Computed values

hafnium grain-boundary diffusion along the CSL Σ5 (310)[001] symmetric tilt boundary in face-centred cubic rhodium
functional: r2SCAN meta-GGA
remark: this method missed its lab check
energy of substitutional Hf relative to the lowest-energy Hf configuration there: 0.00 eV
energy of the Hf–vacancy complex on Rh sites above the most stable Hf configuration there: 1.24 eV
energy penalty for Hf as an interstitial or interstitialcy relative to its most stable state there: 0.84 eV